Cd2AsCl2(11-1) surface (P21/c, #14) / band alignment (HSE06, as a correction to r2SCAN+rVV10) / HSE06 limiting driving force for water splitting at pH 7 on the most stable surface 0.13 eV
elpasolite ScNaCs2F6(111) surface (Fm-3m, #225) / band alignment (HSE06, as a correction to r2SCAN+rVV10) (remark: about 1.0 eV more on a face of like energy) / HSE06 limiting driving force for water splitting at pH 7 on the most stable surface 2.73 eV